DFT results

baddeleyite-type HfO₂, As_{O}, charge 0, spin 1/2, on the O site with 3 Hf at a mean 2.08 Å, about C1 symmetry, nucleus: As with 4 Hf at 2.46 to 2.79 Å and 3 O at 2.59 to 2.79 Å, part of the defect and with the most spin
functional: DD-PBE0 on HSE06 geometries
remark: this charge is never the stable one
⁷⁵As nuclear quadrupole coupling constant: 270 MHz
atomic spin population (Voronoi partitioning): 0.567 electrons

bare Rh(111), surface Rh atom (bonded to 9 Rh, and to Cl of the adsorbate; 0.1 Å above the adsorbate-free surface's top heavy atom; one of 3 alike) beside intact adsorbed BCl3, coverage 1.01 per nm²
functional: PBEsol ΔSCF on r2SCAN+rVV10 geometries
remark: its lab check passed, but had no case like this; at best metastable, as a reacted form is lower
Rh 3d5/2 core-level binding energy relative to EF (calibrated against one experimental peak): 306.86 eV
EB(Rh 3d5/2) − EB(substrate Rh 3d5/2): -0.36 eV

solid Cu(C5H2F7N2)2 (C5H2F7N2 has SMILES N=C(C(F)=C([NH-])C(F)(F)F)C(F)(F)F), molecular crystal, space group P21/c, 2 formula units per primitive cell
functional: rev-vdW-DF2
remark: this method missed its lab check on differences between like compounds; probably too high, as the crystal has no thermal expansion or disorder
ΔS_sub(298 K, 1 bar): 261 J/(mol K)

Nb_Si in NiSi(111) (Ni/Si-terminated, site depth 4.9 Å), axes b < a < c
functional: BEEF-vdW on rescaled rev-vdW-DF2 geometries
remark: the same calculation in rev-vdW-DF2 missed its lab check on pure metals
formation energy of substitutional Nb on the Si site (referenced to the elemental solids): 1.51 eV

beta-MoSi₂ (#180), Taᵢ
functional: r2SCAN with HSE06 band edges
remark: an unsure finite-size correction; a lower state may be missing; the guest may have taken a host atom's site; unreliable, as a larger cell changes the relaxation energy greatly; this method missed its lab check on levels
E_rel (h⁺ capture at q = -1): 0.08 eV

MoO₂ surface species on a Mo₃Si(110) slab with silicon termination
functional: rev-vdW-DF2
change in zero-point vibrational energy (ZPVE) upon adsorption: 0.05 eV
net Bader charge of the adsorbate: -1.47 e
ΔΦ_ads at an area of 1.35 nm² per adsorbate: 0.20 eV
highest harmonic wavenumber of the adsorbate: 619 1/cm

4H-SiC (P63mc), B on C's site next to F on C's site, 4H polytype, charge +1, spin 1/2, on the quasi-cubic site of C and the quasi-cubic site of C, about C1 symmetry, nucleus: Si with 2 C at 1.83 to 1.84 Å and 1 B at 1.87 Å, 3.42 Å from the atom with the most spin
functional: HSE06
remark: this charge is never the stable one; the isotropic part lacks core polarization
²⁹Si a_iso: -34.6 MHz
b(²⁹Si) (A∥ = a + 2b): -17.3 MHz

clean Mo(110) surface, surface Mo atom (bonded to 10 Mo, and to Cl and Si of the adsorbate; 0.2 Å above the adsorbate-free surface's top heavy atom; one of 2 alike) beside reacted SiCl4 (split into ClSi (on Mo) and 3 × Cl (on Mo)), coverage 0.89 per nm²
functional: PBEsol ΔSCF on r2SCAN+rVV10 geometries
remark: its lab check passed, but had no case like this; other products may be lower
Mo 3d5/2 core-level binding energy relative to EF (calibrated against one experimental peak): 227.80 eV
EB(Mo 3d5/2) − EB(substrate Mo 3d5/2): -0.10 eV